DFT results

Compound, Case, Functional, Remark, Hole optical effective mass [m_0], Bare free-carrier plasmon energy [eV]
SiGe (F-43m) at a substitutional Be doping level of 7.3×10²⁰ cm⁻³ (Ge-site dopant fraction x = 3.12%), "periodically doped ordered alloy, neutral impurities, r2SCAN cell parameters from before doping, excluding SOC", r2SCAN, the same calculation in HSE06 missed its lab check, 0.351, 2.40
crystalline InAlP2 (P-4m2) with 6.8×10²⁰ cm⁻³ of Zn impurities at 6.25% In-site occupancy, "periodically doped ordered alloy, neutral impurities, r2SCAN cell parameters from before doping, excluding SOC", LAK on r2SCAN geometries, the same calculation in HSE06 missed its lab check, 0.709, 1.15
"Zn-doped AlAs (F-43m, 6.25% of Al sites substituted, 1.4×10²¹ cm⁻³)", "neutral dopants in a periodic supercell, undoped r2SCAN lattice parameters, without SOC", LAK on r2SCAN geometries, the same calculation in HSE06 missed its lab check, 0.589, 1.79
ZnTe (F-43m) at a substitutional Sb doping level of 2.8×10²⁰ cm⁻³ (Te-site dopant fraction x = 1.56%), "periodic doping, neutral charge state, lattice vectors held at pristine r2SCAN+rVV10 values, SOC off", r2SCAN, "the same calculation in HSE06 missed its lab check; the mass is rough, as the band is strongly mixed", 0.584, 0.810
AlAs (F-43m) at a substitutional C doping level of 3.4×10²⁰ cm⁻³ (As-site dopant fraction x = 1.56%), "neutral dopants in a periodic supercell, undoped r2SCAN lattice parameters, without SOC", TASK on r2SCAN geometries, the same calculation in HSE06 missed its lab check, 0.549, 0.926
antimony-doped 2H-WSe2 (P63/mmc) at a doping level of 6.7×10²⁰ atoms/cm³ (2.08% Se-site substitution), "bulk layered host at its undoped r2SCAN+rVV10 lattice constants, regularly spaced neutral dopants, without spin-orbit effects", HSE06 on r2SCAN+rVV10 geometries, this method missed its lab check; the sampled k-points may miss some valleys, 0.843, 1.05
"1.56 at.% Mg-substituted Ge (Fd-3m, impurity density 6.8×10²⁰ cm⁻³)", "neutral dopants on a regular lattice, r2SCAN cell of the dopant-free crystal, SOC off, L valley used for the CBM", r2SCAN, "the same calculation in HSE06 missed its lab check; the band is ill-defined at some k-points; the mass is rough, as the band is strongly mixed", 0.360, 2.29